Computed values

| Formula | Space group | Case | Theory | E$_{vac}$ − E$_{VBM}$ [eV] |
|---|---|---|---|---|
| In3AlN3P | Cm | (010) surface, 7.1 Å film | HLE16 | 5.24 |
| InSbS$_{4}$ | P2/m, no. 10 | two-dimensional structure, 1 layer | rev-vdW-DF2 | 6.51 |
| AlNaP$_{2}$Se$_{6}$ | C2, no. 5 | two-dimensional structure, 1 layer | r2SCAN+rVV10 | 6.44 |
| ZrSe$_{2}$I$_{2}$ | - | two-dimensional structure | DFT (r2SCAN) | 6.09 |
| Rb2PoBr6 | Fm-3m | (111) surface, 6.2 Å film | TASK | 6.80 |
| Pb5SSe2Te2 | Imm2 | (010) surface, 9.3 Å film | DFT (PBEsol) | 4.44 |
| Tl$_{2}$Na$_{3}$Br$_{5}$(100) | C2/m, no. 12 | 18.9 Å film | rev-vdW-DF2 | 6.28 |
| Si$_{2}$Te$_{2}$I | P$\bar{1}$, no. 2 | two-dimensional structure, 2 layers | r2SCAN+D3(BJ) | 5.04 |